Calculated properties

| Formula | Case | Theory | Remark | Result |
|---|---|---|---|---|
| one N$_2$ molecule on defect-free suspended single-layer InSe | in the physisorbed state | r²SCAN+rVV10 | - | net spin moment 0.00 μB |
| C on O's site near the interface of amorphous Al2O3 on β-Ga2O3(-201) | 0.8 Å from interface 1 on the β-Ga$_2$O$_3$ side | TASK | one site in one model; one charge is only metastable; the same calculation in HSE06 missed its lab check | transition level above valence band of β-Ga2O3 (-1/-2) 4.61 eV |